Calculated properties

formula, space group, case, functional, energy of formation [eV]
CaLa9Y2, P4/mmm, "neutral Y interstitial, 24-atom cell, from the pure elements", PBEsol, 1.38